Simulation summary

HfZrO4 in P-1, (111) surface, ending in O over O and O
functional: r2SCAN
position of filled surface states above the valence band edge: 0.40 eV
mean in-plane tensile surface stress: 3.2 N/m

CaFeOSe in Cmc21, (130) surface, ending in O over Fe
functional: r2SCAN
position of filled surface states above the valence band edge: 0.27 eV
mean in-plane tensile surface stress: 0.4 N/m